Simulation summary

crystal; symmetry; method; remark; ΔE_mix vs. I4/m Sr4SnS5 and I4/m Ba4SnS5 [meV/atom]
SnSr3BaS5; Cm, No. 8; hybrid DFT (HSE06); doubtful: it includes the strain energy of another functional's geometry; 9.004